Calculated properties

PBEsol predicts that the band of the bend of OH bonded to Si (mixed with the Si-O stretch of OH bonded to Si; the lower in wavenumber of 2 such; one mode per cell) at the reacting site before the step O-HfCl3* + iPrOH → O-HfCl2(OiPr)* + HCl (earlier: HfCl4 binds at O-H and loses Cl as HCl) on (101) surface of α-cristobalite SiO<sub>2</sub> with 4.9 Q³ silanols/nm² (1.6 nm² surface cell) (remark: not checked against measurements) has a surface-normal component of the infrared intensity per cell of 85 km/mol.